First-principles data

With ωB97X-D3(BJ), we obtain for the association complex formed by AlHF2 and BH3 in the gas phase before they exchange ligands to yield AlH2F and BH2F (singlet spin state) a separation of the boron and fluorine atoms between which the reaction forms a bond of 3.26 Å and a Mayer bond order of the B–F bond formed in the reaction of 0.00.